Computed values

| Formula | Space group | Functional | Result |
|---|---|---|---|
| Cs2AgClF8 | Immm | r2SCAN meta-GGA | electron occupation of the 2p subshell per fluorine atom 5.5; band center ε_2p − E_VBM of occupied F states -2.35 eV |
| Se₂V | P2₁/m, #11 | r²SCAN+rVV10 | electron occupation of the 3d subshell per vanadium atom 3.8; DOS-weighted average of E − E_F over occupied V 3d states -2.41 eV; electron occupation of the 4p subshell per selenium atom 4.4; DOS-weighted average of E − E_F over occupied Se 4p states -3.16 eV |
| CaIn₃La₂ | P3̄m1, #164 | r2SCAN meta-GGA | electron occupation of the 5p subshell per indium atom 2.2; DOS-weighted average of E − E_F over occupied In 5p states -1.55 eV |
| AgGaSe₄Zn₂ | Pm, #6 | r2SCAN meta-GGA | electron occupation of the 4d subshell per silver atom 9.8; DOS-weighted average of E − E_F over occupied Ag 4d states -3.66 eV; electron occupation of the 3d subshell per zinc atom 10; DOS-weighted average of E − E_F over occupied Zn 3d states -7.41 eV; electron occupation of the 4s subshell per gallium atom 1.1; DOS-weighted average of E − E_F over occupied Ga 4s states -8.15 eV |